Computed values

layered hexagonal (held flat) GaN with Gd on 33.3% of the cation sites, clamped to the wurtzite phase's (0001) plane at -3% biaxial strain, one quasi-random Ga32Gd16N48 cell by r²SCAN (remark: not checked against measurements) -> a-axis lattice constant 3.311 Å, unit-cell parameter c 6.040 Å
(Ca, Zr) co-substituted perovskite SrTiO3 (2 Ca on Sr sites and 2 Zr on Ti sites per 8 formula units), one SQS supercell relaxed to zero stress, P1 symmetry, pseudocubic a ≤ b ≤ c by DFT-LDA (remark: not checked against measurements) -> a-axis lattice constant 3.879 Å, unit cell parameter b 3.882 Å, c-axis length 3.912 Å, formula-unit volume 58.91 Å³
zinc blende GaN with Zn on 16.7% of the cation sites and Ge on 16.7% of the cation sites, stress-free, one quasi-random Ga32Zn8Ge8N48 cell by r²SCAN (remark: not checked against measurements) -> a-axis lattice constant 4.503 Å
(Li, Ti)-codoped GaN in the rocksalt structure (8.33% and 16.7% of cation sites, respectively), zero stress, one Ga36Ti8Li4N48 special quasirandom structure (SQS) by DFT-LDA (remark: not checked against measurements) -> a-axis lattice constant 4.191 Å